Computed values

Sc₃S₂ (#166) (uniaxial strain ∥ [0001]: +1.2%) was studied in PBEsol, where its ab-plane electron-phonon resistivity at 300 K equals 105.2 micro-ohm cm, its phonon-limited resistivity along the c axis at 300 K equals 66.00 micro-ohm cm, its electron-phonon coupling strength λ equals 0.407 and its 300 K electron mean free path equals 2.534 nm. Within r2SCAN, NbCo₄Al₅ (#123) is found to have an ab-plane electron-phonon resistivity at 300 K of 10.49 micro-ohm cm, a phonon-limited resistivity along the c axis at 300 K of 11.14 micro-ohm cm, an electron-phonon coupling strength λ of 0.120 and a 300 K electron mean free path of 23.90 nm. Within r2SCAN, HfCu₂Al (#194) is found to have an ab-plane electron-phonon resistivity at 300 K of 22.41 micro-ohm cm, a phonon-limited resistivity along the c axis at 300 K of 19.95 micro-ohm cm, an electron-phonon coupling strength λ of 0.257 and a 300 K electron mean free path of 9.137 nm. Within PBEsol, Nb₃VSi₂C₂ (#156) (with the lattice vectors of Nb₃VGa₂C₂) is found to have an ab-plane electron-phonon resistivity at 300 K of 19.59 micro-ohm cm, a phonon-limited resistivity along the c axis at 300 K of 59.14 micro-ohm cm, an electron-phonon coupling strength λ of 0.598 and a 300 K electron mean free path of 4.397 nm. ordered Mg₀.₅Cd₀.₅ (#123) (with the lattice vectors of PdCd) was studied in r2SCAN, where its ab-plane electron-phonon resistivity at 300 K equals 3.540 micro-ohm cm, its phonon-limited resistivity along the c axis at 300 K equals 3.373 micro-ohm cm, its electron-phonon coupling strength λ equals 0.224 and its 300 K electron mean free path equals 27.73 nm. YNiAl₅ (#123) was studied in r2SCAN, where its ab-plane electron-phonon resistivity at 300 K equals 8.832 micro-ohm cm, its phonon-limited resistivity along the c axis at 300 K equals 23.68 micro-ohm cm, its electron-phonon coupling strength λ equals 0.261 and its 300 K electron mean free path equals 14.78 nm. RuIr₂ (#139) was studied in PBEsol, where its ab-plane electron-phonon resistivity at 300 K equals 5.816 micro-ohm cm, its phonon-limited resistivity along the c axis at 300 K equals 7.674 micro-ohm cm, its electron-phonon coupling strength λ equals 0.428 and its 300 K electron mean free path equals 7.936 nm. Nb₄InSiC₂ (#187) (with the lattice vectors of Nb₄InGaC₂) was studied in PBEsol, where its ab-plane electron-phonon resistivity at 300 K equals 21.22 micro-ohm cm, its phonon-limited resistivity along the c axis at 300 K equals 151.5 micro-ohm cm, its electron-phonon coupling strength λ equals 0.452 and its 300 K electron mean free path equals 5.818 nm. Within PBEsol, SrCaZn2Si2 (P-3m1) (remark: doubtful) is found to have an ab-plane electron-phonon resistivity at 300 K of 56.27 micro-ohm cm, a phonon-limited resistivity along the c axis at 300 K of 170.7 micro-ohm cm, an electron-phonon coupling strength λ of 0.216 and a 300 K electron mean free path of 10.84 nm. Ca₂PtAu₃ (#166) (with the lattice vectors of Ca₂PtNi₃) was studied in PBEsol, where its ab-plane electron-phonon resistivity at 300 K equals 13.61 micro-ohm cm, its phonon-limited resistivity along the c axis at 300 K equals 18.95 micro-ohm cm, its electron-phonon coupling strength λ equals 0.276 and its 300 K electron mean free path equals 9.140 nm. ordered ZrCuGe₀.₅Si₀.₅Sb (#115) was studied in r2SCAN, where its ab-plane electron-phonon resistivity at 300 K equals 20.76 micro-ohm cm, its phonon-limited resistivity along the c axis at 300 K equals 84.07 micro-ohm cm, its electron-phonon coupling strength λ equals 0.221 and its 300 K electron mean free path equals 13.27 nm. Ta₂W₃Ru₂ (#166) was studied in r2SCAN, where its ab-plane electron-phonon resistivity at 300 K equals 57.18 micro-ohm cm, its phonon-limited resistivity along the c axis at 300 K equals 53.37 micro-ohm cm, its electron-phonon coupling strength λ equals 1.049 and its 300 K electron mean free path equals 2.657 nm.